Calculated properties

Crystal & Space group & Case & Method & Mean nearest-neighbour (NN) distance of rhenium for a coordination number of 8 [Å] & Mean nearest-neighbour (NN) distance of molybdenum for a coordination number of 8 [Å] \\
\hline
W6ReMo & P2/m & superlattice period 2 + 2 & GGA-PBEsol & 2.719 & 2.724 \\